First-principles data

hydroxylated monoclinic HfO2(-111), with 2.3 terminal OH and 2.3 bridging OH per nm², C atom (in C2H6GaO; bonded to 2 H, C and Ga) of the adsorbed product of the step O-GaEt2* + H2O → O-GaEt(OH)* + C2H6 (earlier: GaEt3 binds at O-H and loses Et as C2H6), coverage 0.76 per nm² by r²SCAN ΔSCF on r²SCAN+rVV10 geometries (remark: its lab check passed, but had no case like this; the product may have lower forms) → core-level C 1s binding energy (from the vacuum level of the adsorbate-free surface, calibrated to one measured line) 289.60 eV
bare (111)-oriented platinum surface, C atom (bonded to H, N and C, and to Pt of the surface; one of 2 alike) of intact adsorbed pyridine, coverage 0.94 per nm² by RPBE ΔSCF on r²SCAN+rVV10 geometries (remark: its lab check passed, but had no case like this) → core-level C 1s binding energy (from the Fermi level, calibrated to one measured line) 284.91 eV
bare Mo(110), C atom (bonded to 3 H and Pt, and to Mo of the surface; one of 2 alike) of intact adsorbed Pt(MeCp)Me3, coverage 0.89 per nm² by RPBE ΔSCF on r²SCAN+rVV10 geometries (remark: its lab check passed, but had no case like this; partly dissociated, with a bond stretched by over 18%) → core-level C 1s binding energy (from the Fermi level, calibrated to one measured line) 284.04 eV
bare Ru(0001), C atom (bonded to 3 H and C; one of 9 alike) of intact adsorbed Ta(NtBu)(NEt2)3, coverage 0.63 per nm² by r²SCAN ΔSCF on r²SCAN+rVV10 geometries (remark: its lab check passed, but had no case like this; a charge-transfer final state, so the main line may lie higher) → core-level C 1s binding energy (from the Fermi level, calibrated to one measured line) 285.15 eV
hydroxylated monoclinic ZrO2 (-111) facet with 4.5 μ-OH groups per nm², C atom (bonded to H, 2 C and Hf; C-C 1.41 to 1.42 Å, C-Hf 2.53 Å; one of 5 alike) of intact adsorbed HfCp2Cl2, coverage 0.75 per nm² by HSE06 ΔSCF on r²SCAN+rVV10 geometries (remark: its lab check passed, but had no case like this; partly dissociated, with a bond stretched by over 18%; at best metastable, as a reacted form is lower; a bond of the surface opens) → core-level C 1s binding energy (from the vacuum level of the adsorbate-free surface, calibrated to one measured line) 289.30 eV
β-Si3N4(0001) surface with 6.0 NH2 and 6.0 NH groups per nm², C atom (in C4H12N2Si; bonded to 2 H and N) of the adsorbed product of the step N-SiH(NMe2)2* + H → N-SiH(NMe2)(NMeCH2)* + H2 (earlier: SiH(NMe2)3 binds at N-H and loses NMe2 as HNMe2), coverage 0.67 per nm² by r²SCAN ΔSCF on r²SCAN+rVV10 geometries (remark: its lab check passed, but had no case like this; the product may have lower forms; less sure, as electrons probably drifted into a level that the hole pulls down; about the mean of a spin-split line) → core-level C 1s binding energy (from the vacuum level of the adsorbate-free surface, calibrated to one measured line) 288.78 eV
bare W(110), C atom (bonded to 3 H and Ga, and to W of the surface; one of 2 alike) of intact adsorbed GaMe3, coverage 0.88 per nm² by PBEsol ΔSCF on r²SCAN+rVV10 geometries (remark: its lab check passed, but had no case like this; at best metastable, as a reacted form is lower) → core-level C 1s binding energy (from the Fermi level, calibrated to one measured line) 283.50 eV
α-cristobalite SiO2 (101) with silanol number αOH = 4.9 nm⁻² (single silanols), C atom (in C6H18N3Zr; bonded to 2 H, N and C; one of 2 alike) of the adsorbed product of the step O-Zr(NEtMe)3* + NH3 → O-Zr(NH2)(NEtMe)2* + HNEtMe (earlier: Zr(NEtMe)4 binds at O-H and loses NEtMe as HNEtMe), coverage 0.61 per nm² by HSE06 ΔSCF on r²SCAN+rVV10 geometries (remark: its lab check passed, but had no case like this; the product may have lower forms) → core-level C 1s binding energy (from the vacuum level of the adsorbate-free surface, calibrated to one measured line) 290.73 eV
hydroxylated rutile SnO2(110), with 4.7 terminal OH and 4.7 bridging OH per nm², C atom (in C2H3O2; bonded to 2 O and C) of the adsorbed product of the step OH* + AcOH → OAc* + H2O, coverage 0.78 per nm² by r²SCAN ΔSCF on r²SCAN+rVV10 geometries (remark: its lab check passed, but had no case like this; the product may have lower forms) → core-level C 1s binding energy (from the vacuum level of the adsorbate-free surface, calibrated to one measured line) 293.97 eV
diamond(111) face saturated with one H per topmost C atom, C atom (in C3H9Si; bonded to 3 H and Si; one of 3 alike) of the adsorbed product of the step C-H* + SiMe3(NMe2) → C-SiMe3* + HNMe2, coverage 1.14 per nm² by r²SCAN ΔSCF on r²SCAN+rVV10 geometries (remark: its lab check passed, but had no case like this; the product may have lower forms) → core-level C 1s binding energy (from the vacuum level of the adsorbate-free surface, calibrated to one measured line) 288.35 eV, core-level C 1s binding-energy shift (relative to the substrate's own line) 0.15 eV, initial-state part of the C 1s shift (relative to the substrate's own line) -0.66 eV, final-state (screening) part of the C 1s shift (relative to the substrate's own line) 0.81 eV
bare TiN(100), C atom (in C4H12NSi; bonded to N and 3 C) of the adsorbed product of the step SiH2(NHtBu)2 → SiH2(NHtBu)* + NHtBu*, coverage 0.86 per nm² by PBEsol ΔSCF on r²SCAN+rVV10 geometries (remark: its lab check passed, but had no case like this; the program warned about the relaxation's electronic state; the product may have lower forms; the hole is probably overscreened in this small cell) → core-level C 1s binding energy (from the Fermi level, calibrated to one measured line) 287.62 eV
clean wurtzite ZnO(10-10), C atom (in C4H10AlO; bonded to 3 H and C; one of 2 alike) of the adsorbed product of the step AlMe2(OiPr) → AlMe(OiPr)* + Me*, coverage 0.75 per nm² by r²SCAN ΔSCF on r²SCAN+rVV10 geometries (remark: its lab check passed, but had no case like this; the product may have lower forms) → core-level C 1s binding energy (from the vacuum level of the adsorbate-free surface, calibrated to one measured line) 289.76 eV
bare Pd(111), C atom (in C2H6N; bonded to 3 H and N; one of 2 alike) of the adsorbed product of the step Ti(NMe2)4 → Ti(NMe2)3* + NMe2*, coverage 0.95 per nm² by PBEsol ΔSCF on r²SCAN+rVV10 geometries (remark: its lab check passed, but had no case like this; the product may have lower forms) → core-level C 1s binding energy (from the Fermi level, calibrated to one measured line) 284.94 eV
Ir(111)-(2×2)-O (θ = 1/4, fcc sites), C atom (in C7H9; bonded to 2 H and 2 C) of the adsorbed product of the step Ru(EtCp)2 → Ru(EtCp)* + EtCp*, coverage 0.98 per nm² by RPBE ΔSCF on r²SCAN+rVV10 geometries (remark: its lab check passed, but had no case like this; the product may have lower forms) → core-level C 1s binding energy (from the Fermi level, calibrated to one measured line) 284.65 eV
bare (0001)-oriented titanium surface, C atom (in CO; bonded to O, and to 3 Ti of the surface) of the adsorbed product of the step CoCp(CO)2 → Co(C5H5)(CO)* + CO*, coverage 0.84 per nm² by PBEsol ΔSCF on r²SCAN+rVV10 geometries (remark: its lab check passed, but had no case like this; the product may have lower forms) → core-level C 1s binding energy (from the Fermi level, calibrated to one measured line) 283.89 eV
OH-terminated amorphous Al2O3 (7.2 OH nm⁻²), C atom (in a molecule with no bond to the surface; bonded to 3 H and C) of intact adsorbed Pt(MeCp)Me3, coverage 0.90 per nm² by r²SCAN ΔSCF on r²SCAN+rVV10 geometries (remark: its lab check passed, but had no case like this; one small patch, and a learned potential made the glass; the surface is metastable, as it has a lower form) → core-level C 1s binding energy (from the vacuum level of the adsorbate-free surface, calibrated to one measured line) 289.63 eV